Ba2PtNi3 [R-3m, rhombohedral]
functional: HSE06
density of states within about 0.2 eV of the Fermi level: 0.123 states/eV per atom

BaCa3Ni6Cu2 [R3m, rhombohedral]
functional: PBEsol
density of states within about 0.4 eV of the Fermi level: 0.657 states/eV per atom

RuCo6Ag3 [P3m1, trigonal]
functional: HSE06
net moment: 1.34 μB per atom

FeCo3Al2 [P4/mmm], +1% uniaxial strain along [001]
functional: WC
net moment: 0.85 μB per atom

MgZrBi [P4/nmm, tetragonal]
functional: PET-OMat-S (machine-learned potential)
volume: 25.0 Å³ per atom

Fe2I5Br [Cm, monoclinic], on the lattice of Ir2I5Br
functional: r2SCAN
net moment: 1.25 μB per atom

SrPbPCl [Pmm2, orthorhombic]
functional: GW (G0W0 from PBE)
onset of strong absorption (10 per μm): 2.531 eV
reflectance at 589 nm: 22.91 %
refractive index at 589 nm: 2.835
extinction coefficient at 589 nm: 0.053
refractive index at 193 nm: 1.158
extinction coefficient at 193 nm: 1.571

NaBaZrNbO6 [F-43m, cubic]
functional: MACE-MPA-0 (machine-learned potential)
energy of formation: -2.96 eV per atom

WTiS2Se2 [P-6m2, hexagonal], -1.2% biaxial strain in the (0001) plane
functional: r2SCAN+rVV10
remark: doubtful: the average over energy may be far from the value at the Fermi level itself, and can even change the other way
density of states within about 0.2 eV of the Fermi level: 0.376 states/eV per atom

AgTeS2 [Pmn21], at 2 GPa
functional: r2SCAN
volume: 23.4 Å³ per atom

Zr6Co4AgAu [I4/mmm, tetragonal]
functional: r2SCAN-L
density of states within about 0.4 eV of the Fermi level: 1.152 states/eV per atom

SrCaLa2Ag2S6 [Pm]
functional: MACE-MPA-0 (machine-learned potential)
bulk modulus: 51 GPa